C$_{12}$H$_{14}$ClNO$_2$S (No. 2)
functional: r²SCAN+rVV10
nearest neighbours (C–H): 1.08 Å
nearest neighbours (C–O): 1.23 Å
nearest neighbours (C–N): 1.30 Å
nearest neighbours (C–C): 1.38 Å
nearest neighbours (C–Cl): 1.74 Å
nearest neighbours (C–S): 1.75 Å

Pd3Au2In4 (C2/m)
functional: r2SCAN
nearest neighbours (Pd–In): 2.76 Å
nearest neighbours (Pd–Au): 2.83 Å

KNa2Sb (Fm-3m)
functional: r²SCAN+rVV10
nearest neighbours (K–Na): 3.32 Å
nearest neighbours (Na–Sb): 3.32 Å

CuRhTi (No. 107)
functional: r2SCAN
nearest neighbours (Ti–Rh): 2.59 Å
nearest neighbours (Ti–Cu): 2.63 Å

Ga$_2$PdFe (No. 123)
functional: r2SCAN
nearest neighbours (Fe–Ga): 2.52 Å
nearest neighbours (Pd–Ga): 2.68 Å

VCrCa$_2$O$_7$ (No. 8)
functional: r²SCAN+U
nearest neighbours (Cr–O): 1.66 Å
nearest neighbours (V–O): 1.69 Å
nearest neighbours (Ca–O): 2.32 Å

Bi$_2$AgCa$_3$ (No. 62)
functional: r²SCAN+rVV10
nearest neighbours (Ag–Bi): 2.84 Å
nearest neighbours (Ca–Ag): 3.09 Å
nearest neighbours (Ca–Bi): 3.17 Å

RhNiCo (No. 44)
functional: r2SCAN
nearest neighbours (Co–Ni): 2.54 Å
nearest neighbours (Ni–Rh): 2.54 Å

ordered VW$_{1.5}$Mo$_{1.5}$ (No. 71)
functional: r2SCAN
nearest neighbours (V–Mo): 2.62 Å
nearest neighbours (V–W): 2.65 Å
nearest neighbours (W–Mo): 2.72 Å

Mg6Zn5Ga (Cmmm)
functional: r2SCAN
nearest neighbours (Mg–Zn): 2.81 Å
nearest neighbours (Mg–Ga): 2.84 Å

InRh$_3$Hf$_2$ (No. 164)
functional: r2SCAN
nearest neighbours (Hf–Rh): 2.72 Å
nearest neighbours (Rh–In): 2.77 Å

arsenic(III) selenide (As$_2$Se$_3$) (No. 2)
functional: r²SCAN+rVV10
nearest neighbours (As–Se): 2.39 Å